DFT results

- hafnium silicate (HfSiO<sub>4</sub>) (space group Cmmm, no. 65): GGA-PBE lattice parameter a 6.371 Å, unit-cell edge length b 6.563 Å, unit-cell edge length c 2.971 Å, mass density 7.232 g/cm3, average nearest-neighbour interatomic distance 1.862 Å, shortest Si nearest-neighbour distance 1.781 Å [measured: HfSiO4 (tetragonal, I41/amd): density = 7 g/cm³ (298 K)]
- Al2 P1 Sb1 (space group R3m, no. 160), (0001) in-plane biaxial strain of -2%: GGA-PBEsol lattice parameter a 4.024 Å, unit-cell edge length c 20.47 Å, mass density 3.587 g/cm3, average nearest-neighbour interatomic distance 2.433 Å, shortest P nearest-neighbour distance 2.368 Å, first-shell P bond distance (max.) 2.428 Å
- C3 Ge1 Si4 (space group Cm, no. 8): GGA-PBEsol lattice parameter a 12.32 Å, unit-cell edge length b 3.194 Å, unit-cell edge length c 5.763 Å, mass density 3.650 g/cm3, average nearest-neighbour interatomic distance 1.957 Å, β (conventional cell) 117.5 deg
- C1 Ge2 Si2 Sn1 (space group P3m1, no. 156): GGA-PBEsol (remark: doubtful: the cell's symmetry or starting geometry may have kept it from a lower structure) lattice parameter a 3.731 Å, unit-cell edge length c 9.594 Å, mass density 4.769 g/cm3, average nearest-neighbour interatomic distance 2.213 Å
- corundum-type rhodium(III) oxide: GGA-PBEsol lattice parameter a 5.139 Å, unit-cell edge length c 13.90 Å, mass density 7.956 g/cm3, average nearest-neighbour interatomic distance 2.032 Å, shortest O nearest-neighbour distance 2.032 Å, first-shell O bond distance (max.) 2.071 Å [measured: a = 5.11, c = 13.82 Å (corundum type), density = 8.2 g/cm³ (rhombohedral)]
- In3CuSn (space group Cm): GGA-PBEsol lattice parameter a 5.984 Å, unit-cell edge length b 3.302 Å, unit-cell edge length c 11.79 Å, mass density 7.692 g/cm3, average nearest-neighbour interatomic distance 2.877 Å, β (conventional cell) 102.6 deg
- Hf1 N4 Ti2 Zr1 (space group Pmmm, no. 47): GGA-PBE lattice parameter a 3.136 Å, unit-cell edge length b 4.428 Å, unit-cell edge length c 6.278 Å, mass density 8.029 g/cm3, average nearest-neighbour interatomic distance 2.199 Å, shortest N nearest-neighbour distance 2.194 Å
- α-silicon nitride, (0001) in-plane biaxial strain of -1%: GGA-PBEsol lattice parameter a 7.717 Å, unit-cell edge length c 5.685 Å, mass density 3.179 g/cm3, average nearest-neighbour interatomic distance 1.731 Å, shortest Si nearest-neighbour distance 1.726 Å, first-shell Si bond distance (max.) 1.753 Å [measured: unstrained Si3N4 (α, P31c): density = 3.2 g/cm³ (ceramic, hot pressed); unstrained Si3N4 (α, hexagonal, P31c): a = 7.8 Å]